Simulation summary

Within r²SCAN, KCuPO4·H2O [P21/c, #14] is found to have an electron effective mass of 13.00 m_0. Within r2SCAN+rVV10, CsK3Se2 [Pmc21, #26] is found to have an electron effective mass of 0.31 m_0. Within r2SCAN+rVV10, Li2Ba4Cd3P6 [Cmcm, #63] is found to have an electron effective mass of 0.53 m_0. Within r2SCAN+U, Ba2Be2UO6 [R-3m, #166] is found to have an electron effective mass of 3.30 m_0. Within r2SCAN+U, SrFeO2I [C2/m, #12] is found to have an electron effective mass of 22.00 m_0. Cs2HgPdCl6 [I4/mmm, #139] was studied in r2SCAN+rVV10, where its electron effective mass equals 0.81 m_0. TiCoRuAl [F-43m, #216] was studied in r²SCAN, where its electron effective mass equals 0.45 m_0. Within r²SCAN, Na6P4O10·4H2O [P-1, #2] is found to have an electron effective mass of 4.90 m_0. Ag3VO4 [Pmn21, #31] was studied in r²SCAN, where its electron effective mass equals 0.85 m_0. Within r2SCAN+rVV10, BaSr2S3 [Immm, #71] is found to have an electron effective mass of 0.43 m_0. Within r²SCAN, Na2Se2O7 [P-1] is found to have an electron effective mass of 0.65 m_0. Within r²SCAN, orthorhombic As2O5 is found to have an electron effective mass of 0.42 m_0. GdTbCu2O4 [P-3m1] was studied in r²SCAN, where its electron effective mass equals 0.92 m_0. Within r2SCAN+rVV10, 3R-ZnIn2S4 is found to have an electron effective mass of 0.19 m_0. Within r²SCAN, Sr4N2IF [R-3m, #166] is found to have an electron effective mass of 0.38 m_0. CaHfO3 [Cmcm, #63] was studied in r²SCAN, where its electron effective mass equals 0.65 m_0. Within r²SCAN, YBi2O4Cl [P4/mmm] is found to have an electron effective mass of 0.29 m_0. Within r2SCAN+rVV10, C12H20Ge2O2 [P21/c] is found to have an electron effective mass of 15.00 m_0. Within r²SCAN, Zr2(PO4)2(SO4) [Cc, #9] is found to have an electron effective mass of 8.00 m_0. AgTcCl5 [P-1] was studied in r2SCAN+rVV10, where its electron effective mass equals 1.50 m_0. Within r2SCAN+rVV10, Mg3In2Se6 [R3, #146] is found to have an electron effective mass of 0.21 m_0. LuTiO3 perovskite was studied in r2SCAN+U, where its electron effective mass equals 3.10 m_0. Ra2NbF8 [Cm, #8] was studied in r²SCAN, where its electron effective mass equals 26.00 m_0. Within r2SCAN+rVV10, RbK2MgBr5 [Immm] is found to have an electron effective mass of 0.37 m_0.